{"formula": "Au1 Cu1 Hf1", "sg": "No. 107", "xc": "r2SCAN", "remark": "the magnetic order is undecided", "site magnetic moment (max.) [μ_B]": 0.14, "μ_0M_s [T]": 0.07, "absolute DOS spin polarization at EF [%]": 22, "E(lowest non-FM order) − E(FM) [meV per magnetic atom]": 1}
{"formula": "As2 K1 Nb1 O8", "sg": "No. 14", "xc": "r2SCAN", "remark": "without LO-TO splitting", "highest-frequency Γ mode without LO–TO splitting [cm-1]": 1010}
{"formula": "TaNbO5", "sg": "Pnma", "xc": "r2SCAN", "cell volume per atom [Å³/atom]": 17.9}
{"formula": "Au5 Mn3", "sg": "No. 12", "xc": "r2SCAN", "shear modulus [GPa]": 31, "elastic modulus (E) [GPa]": 85}
{"formula": "Hf1 Mg1 N2", "sg": "No. 141", "xc": "PBEsol, with HSE06's band energies", "percentage of n-type resistivity due to acoustic-phonon scattering, rounded to the nearest 5% [%]": 5, "electron momentum scattering time [fs]": 76, "electron mobility μe along the most favorable axis, from full electron–phonon matrix elements [cm²/(V s)]": 660, "n-type Seebeck coefficient magnitude predicted by that model for 10¹⁸ carriers/cm³ [μV K⁻¹]": 310, "DOS effective mass m*d of electrons with HSE06 band energies [mₑ]": 0.36, "electron mobility perpendicular to the c axis in a tetragonal, trigonal or hexagonal crystal [cm²/(V s)]": 660}
{"formula": "Ba1 O6 Sr1 Ti2", "sg": "No. 123", "xc": "r2SCANh", "cell volume per atom [Å³/atom]": 12.2}
{"formula": "Ga3 Pu2 Zn1", "sg": "No. 191", "xc": "r2SCAN", "spectral bandwidth of optical hyperbolicity [eV]": 0.00, "C* value in CIELAB colour space": 2, "color coordinate L*": 75, "a* (+ red, − green)": 1, "b* value": -2, "plasma energy (minimum over polarisation directions) [eV]": 2.51}
{"formula": "Ge2Te3", "sg": "C2/m", "xc": "r2SCAN", "density [g cm⁻³]": 4.59, "energy relative to competing phases [meV per atom]": 20, "cohesive energy [eV atom⁻¹]": 2.95}